According to HSE06 on r2SCAN geometries, an O atom (neighbours Zn at 1.86 Å (which has 4 O), In at 2.17 Å (6 O), Ga at 2.21 Å (5 O), In at 2.21 Å (5 O); 2.59 Å from the defect) at an O vacancy (charge +1; the missing O was bonded to 2 In and 2 Zn; nearest metals In at 1.8 Å, In at 2.1 Å, Zn at 2.2 Å, Zn at 2.3 Å and Ga at 3.4 Å) in amorphous InGaZnO4 of low density (5.24 g/cm³) (remark: a learned potential made the glass; this form is never the stable one in HSE06) has a spin-up minus spin-down s-electron count in the atomic PAW sphere of 0.004 electrons and a p-orbital spin population in the atom's PAW sphere of 0.039 electrons.